Simulation summary

At the LDA level, a neutral vacancy on the La sublattice (14-fold site) in La$_{5}$Co$_{2}$Ge (space group Fmmm, No. 69) (32-atom simulation cell) shows an average DOS within approximately ±0.4 eV of the Fermi level of 0.979 states/eV per atom. At the vdW-DF-cx level, neutral antisite Al on the Mn sublattice in MnPdAl$_{2}$ (space group P4/mmm, No. 123) (32-atom simulation cell) shows an average DOS within approximately ±0.4 eV of the Fermi level of 0.477 states/eV per atom, a DOS spin polarization near E$_{F}$ of -18.48 %, a M$_{tot}$ per cell of 15.39 Bohr magnetons and a largest local magnetic moment (spin contribution) of 2.331 Bohr magnetons. At the r2SCAN level, MnFe$_{2}$Sn (space group R-3m, No. 166) shows an average DOS within approximately ±0.4 eV of the Fermi level of 0.881 states/eV per atom, a DOS spin polarization near E$_{F}$ of -38.73 % and a largest local magnetic moment (spin contribution) of 3.547 Bohr magnetons. At the OFR2 level, a Te-on-Ca substitution in infinite-layer CaCuO$_{2}$ (1 out of 8) shows an average DOS within approximately ±0.4 eV of the Fermi level of 0.161 states/eV per atom. At the BEEF-vdW level, Pt$_{2}$Au$_{2}$Cu$_{3}$ (space group P-1, No. 2) shows an average DOS within approximately ±0.4 eV of the Fermi level of 0.417 states/eV per atom. At the r2SCAN level, HfTiZr$_{8}$In$_{2}$ (space group C2/m, No. 12) shows an average DOS within approximately ±0.4 eV of the Fermi level of 1.133 states/eV per atom, a Hill shear modulus of 40.16 GPa, a modulus of elasticity (Hill average) of 106.0 GPa, a HfZr$_{4}$In–TiZr$_{4}$In mixing energy (Cmmm endmembers as reference) of 2.276 meV per atom, a ν$_{VRH}$ of 0.320 and a polycrystalline longitudinal elastic wave velocity v$_{l}$ of 4.533 km s⁻¹. At the BEEF-vdW level, a neutral Cu-on-Ti antisite in MgTi2Pt2CuZn2 (space group P-4m2) (32-atom cell) shows an average DOS within approximately ±0.4 eV of the Fermi level of 0.591 states/eV per atom. At the r2SCAN level, a Co-on-Ni substitution in Sr$_{2}$NiSi$_{3}$ (space group Pmm2, No. 25) (1 out of 4) shows an average DOS within approximately ±0.4 eV of the Fermi level of 0.414 states/eV per atom. According to WC, a neutral N interstitial in TaMo (space group P4mm) (24-atom cell) has an average DOS within approximately ±0.4 eV of the Fermi level of 0.544 states/eV per atom. According to HISS, a neutral Zn-on-In antisite in ZnIn2 (space group Fm-3m) (24-atom cell) (remark: doubtful) has an average DOS within approximately ±0.4 eV of the Fermi level of 0.293 states/eV per atom. At the AM05 level, a neutral vacancy on the Ge sublattice in LaNiAl$_{4}$Ge$_{2}$ (space group R-3m, No. 166) (32-atom simulation cell) shows an average DOS within approximately ±0.4 eV of the Fermi level of 0.300 states/eV per atom. According to r2SCAN, a Ga-on-Al substitution in tetragonal Pt$_{3}$Al (space group P4/mbm, No. 127) (1 out of 8) has an average DOS within approximately ±0.4 eV of the Fermi level of 0.512 states/eV per atom. According to AM05, an O-on-C substitution in niobium subcarbide (space group P-3m1, No. 164) (1 out of 9) has an average DOS within approximately ±0.4 eV of the Fermi level of 0.467 states/eV per atom. According to PBEsol, a Ti-on-Ta substitution (site 1 of 2) in Ta$_{3}$V$_{2}$CN$_{4}$ (space group P-6m2, No. 187) (1 out of 12) has an average DOS within approximately ±0.4 eV of the Fermi level of 0.456 states/eV per atom. According to HSE06, Nb$_{6}$MoRu (space group I4/mmm, No. 139) has an average DOS within approximately ±0.4 eV of the Fermi level of 0.572 states/eV per atom. At the HISS+SOC level, neutral antisite Al on the Ga sublattice in GaAl$_{3}$N$_{2}$As$_{2}$ (space group Pm, No. 6) (32-atom simulation cell) shows an average DOS within approximately ±0.4 eV of the Fermi level of 0.003 states/eV per atom. According to r2SCAN, a Fe-on-Nb substitution in TaNbMo$_{2}$S$_{8}$ (space group Pmm2, No. 25) (1 out of 4) has an average DOS within approximately ±0.4 eV of the Fermi level of 0.233 states/eV per atom. According to r²SCAN+D3(BJ), a neutral vacancy on the Hf sublattice (13-fold site) in Hf$_{6}$IrSb$_{2}$ (space group P31m, No. 157) (27-atom simulation cell) has an average DOS within approximately ±0.4 eV of the Fermi level of 0.704 states/eV per atom. At the r²SCAN-L level, Sc$_{4}$Ir$_{2}$Zn (space group C2/m, No. 12) shows an average DOS within approximately ±0.4 eV of the Fermi level of 0.687 states/eV per atom. At the r2SCAN level, a P-on-As substitution in CaTaAs$_{2}$ (space group R-3m, No. 166) (1 out of 14) shows an average DOS within approximately ±0.4 eV of the Fermi level of 0.412 states/eV per atom. According to HSE06, ZrTe (space group P-6m2) has an average DOS within approximately ±0.4 eV of the Fermi level of 0.154 states/eV per atom. According to PBEsol, a neutral vacancy on the Ag sublattice in Sc$_{5}$Co$_{2}$Ag (space group Fmmm, No. 69) (32-atom simulation cell) has an average DOS within approximately ±0.4 eV of the Fermi level of 1.032 states/eV per atom. At the PBEsol level, Zr$_{3}$MoVRuSi$_{3}$ (space group Pm, No. 6) shows an average DOS within approximately ±0.4 eV of the Fermi level of 0.817 states/eV per atom, a DOS spin polarization near E$_{F}$ of -7.47 %, a largest local magnetic moment (spin contribution) of 0.765 Bohr magnetons and a Zr$_{3}$MoRu$_{2}$Si$_{3}$–Zr$_{3}$MoV$_{2}$Si$_{3}$ mixing energy (Amm2 endmembers as reference) of 19.34 meV per atom. According to r²SCAN+rVV10, BaSbAs (space group P3m1, No. 156) has an average DOS within approximately ±0.4 eV of the Fermi level of 0.280 states/eV per atom.